Computed values

crystal  symmetry  case  theory  remark  result  expt.
V3RuCo2Si3  Imm2  -  GGA-PBEsol  -  ΔEf -0.26 eV/atom  -
ordered Mo0.75W0.25Si2  Immm  (010) face, d_slab = 11.7 Å  r2SCAN+rVV10  doubtful: it includes the strain energy of another functional's geometry  surface energy 2.81 J m⁻²  -
MgZn2-type BaMg2  -  (10-10) face, d_slab = 5.6 Å  AM05  -  work function Φ 1.07 eV  -
NaSb  P2_1/c  (001) face, d_slab = 16.7 Å  GGA-PBEsol  -  E_vac − E_VBM 3.19 eV  -
ZrTiNbN3  Imm2  neutral N vacancy (site 1 of 3), 30-atom cell  GGA-PBE  -  average outward relaxation of the first-neighbor shell around the defect 0.058 Å; max. displacement of host atoms 0.080 Å  -
orthorhombic PdSe2  Pbca  neutral Se vacancy, 24-atom cell, Se-rich  optB88-vdW  doubtful: it includes the strain energy of another functional's geometry  E_form 1.29 eV  -
ordered Sn0.125Si0.875  P3m1  neutral silicon-site vacancy (site 3 of 7), cell size N_atoms = 32  LDA  -  density of states within about 0.4 eV of the Fermi energy 0.187 states/eV per atom  -
TaAl  -  film with its surfaces parallel to the (110) planes, t_film ≈ 12 Å, surface ∥ parent {100}_cubic, outermost Al → Si  GGA-PBEsol  -  work function Φ 3.85 eV  -
SrZn2Si2  Imm2  (010) face, d_slab = 8.9 Å  GGA-PBEsol  -  surface energy 0.93 J m⁻²  -
bcc indium  -  (001) face, d_slab = 5.6 Å  r2SCAN+D4  -  work function Φ 4.25 eV  In (I4/mmm): work function 4.09 eV (polycrystal, photoelectric effect)
diniobium carbide  P-3m1  vanadium incorporated on the niobium sublattice, 1 out of 18  MACE-MPA-0 (machine-learned potential)  -  substitution energy 0.26 eV  -
ZnGeCS  I212121  Se substituting for S, 1 in 8  PBE0@PBE  -  computed largest energy gap near the Fermi level 1.764 eV; computed HOMO-LUMO gap 1.764 eV  -